DFT results

According to DFT-HSE06, Hf_Ge–V_Ge in hexagonal germanium dioxide (charge -1, spin 1/2, about C1 symmetry, nucleus: Ge with 4 O at 1.70 to 1.78 Å, 4.01 Å from the atom with the most spin) (remark: the isotropic part lacks core polarization) has a principal HFCC A(⁷³Ge), smallest in magnitude of -0.48 MHz, a ⁷³Ge A-tensor principal component (second largest in magnitude) of -0.51 MHz and a principal component of A(⁷³Ge) with the largest absolute value of -0.96 MHz.

At the DFT-HSE06 level, Hg_Ge in germanium (at the measured lattice, charge -1, spin 1/2, about Cs symmetry, nucleus: Ge with 4 Ge at 2.44 to 2.46 Å, 6.23 Å from the atom with the most spin, mean of 2 alike) (remark: probably depends on the cell's size; sensitive to the k-mesh; the isotropic part lacks core polarization) shows a principal HFCC A(⁷³Ge), smallest in magnitude of -2.86 MHz, a ⁷³Ge A-tensor principal component (second largest in magnitude) of -3.08 MHz and a principal component of A(⁷³Ge) with the largest absolute value of -8.84 MHz.